According to r²SCAN, MgPd3B (C2) has an average imaginary part of the interband relative permittivity (800–2500 nm) of 39. According to r2SCAN+U, LaCrO4 (I41/amd) has a mean Bader charge on lanthanum atoms of 2.25 e, a mean Bader charge on chromium atoms of 2.12 e and a mean Bader charge on oxygen atoms of -1.09 e. At the r²SCAN level, orthorhombic Sc₂PtB₆ (No. 55) shows a distance between nearest boron atoms of 1.70 Å, a Pt–B nearest-neighbor distance of 2.30 Å and a Sc–B nearest-neighbor distance of 2.49 Å. According to r²SCAN, Ca6Ga2O (P21/c) has a mean Ca Bader volume of 17.1 Å³, a mean Ga Bader volume of 54.6 Å³ and a mean O Bader volume of 16.9 Å³. According to r2SCAN+rVV10, cubic BaBi₃ (No. 221) has an imaginary dielectric function ε_2 (interband only) at 3 eV of 6.8 and an imaginary dielectric function ε_2 (interband only) at 5 eV of 4.0. According to r²SCAN, orthorhombic Ti₈IrSn₂ (No. 71) has an ω_p of 1.48 eV, an rms electron group velocity at E_F of 1.33 ×10⁵ m/s, a ρ·λ of 32.4 ×10⁻¹⁶ Ω m², a ħω_p,min of 1.06 eV, a maximum plasma frequency of 1.69 eV and a best-axis ρλ of 26.4 ×10⁻¹⁶ Ω m². At the r2SCAN+rVV10 level, orthorhombic BaMnSnS₄ (No. 43) shows a mean Bader charge on barium atoms of 1.54 e, a mean Bader charge on manganese atoms of 1.22 e, a mean Bader charge on tin atoms of 1.58 e and a mean Bader charge on sulfur atoms of -1.09 e. At the r²SCAN level, monoclinic CaPdAg₃ (No. 11) shows an abs. cross section per particle volume (small sphere in water, 400–700 nm) of 35 μm²/μm³ and an abs. cross section per particle volume (small sphere in water, 700–1350 nm) of 4.3 μm²/μm³. According to r²SCAN, orthorhombic CaCoN₃ (No. 51) has a resistivity–mean free path product along the worst axis of 35.4 ×10⁻¹⁶ Ω m². According to r²SCAN, monoclinic SrNb(PO₄)₂ (No. 12) has a largest magnetic moment from the spin density integrated over an atomic sphere of 0.46 μ_B. At the r²SCAN level, tetragonal BaPtZn₂Ge (No. 107) shows a barium 5p occupation number per atom of 6.0, an occupied Ba 5p band center relative to the Fermi level of -13.31 eV, a platinum 5d occupation number per atom of 9.4, an occupied Pt 5d band center relative to the Fermi level of -2.97 eV, a zinc 3d occupation number per atom of 10 and an occupied Zn 3d band center relative to the Fermi level of -7.25 eV. According to r2SCAN+rVV10, BaEuI2Br2 (P2/c) has an electron effective mass for density of states calculations of 0.53 m_0, a CB effective density of states at room temperature of 9.6e+18 cm^-3, a CB1–CB2 separation within the CBM spin channel of 0.02 eV, an E_CBM(opposite spin) − E_CBM of 0.10 eV, an effective hole mass for density of states calculations of 38 m_0 and a VB effective density of states at room temperature of 5.8e+21 cm^-3. According to HSE06, orthorhombic Ba₃InSb₃ (No. 64) has a calculated bandgap energy of 0.70 eV. According to r²SCAN, monoclinic K₃Zn₂O₄ (No. 15) has a ΔE_f of -1.41 eV atom⁻¹. According to r²SCAN, Y5In2Ge2 (Cmce) has a mean Y Bader volume of 18.0 Å³, a mean In Bader volume of 42.1 Å³ and a mean Ge Bader volume of 33.0 Å³. At the r²SCAN level, trigonal K₂Ca₂Ge₂O₇ (No. 162) shows an ab-plane effective electron mass of 0.45 m_0 and an electron mass parallel to the c-axis of 0.48 m_0.